Simulation summary

PtNiAl2(100) surface [Pmn2_1, no. 31], 8.2-Å-thick slab by DFT (LDA) → average DOS within approximately ±0.2 eV of the Fermi level 0.417 states/eV per atom
VWMoSi6 [Fmm2], (100) surface, 6.7 Å film by DFT-PBE → average DOS within approximately ±0.2 eV of the Fermi level 0.861 states/eV per atom
Pd3IrCo6 [Pm, no. 6] by RPBE → net spin moment 1.20 μ_B/atom
ordered CdSe0.5Te0.5 [P3m1, no. 156] by DFT-PBEsol → G_VRH 13.99 GPa, Young's modulus (Voigt–Reuss–Hill average) 38.06 GPa, second-order elastic constant C11 65.12 GPa, second-order elastic constant C12 37.89 GPa, second-order elastic constant C13 32.01 GPa, second-order elastic constant C33 75.39 GPa